Computed values

compound	space group	case	functional	E − E_ref (LDA, ref: lower-energy structure in the trial report) [meV atom⁻¹]
BeO	Pnma, orthorhombic	compare: structure	LDA against the same structure relaxed again	56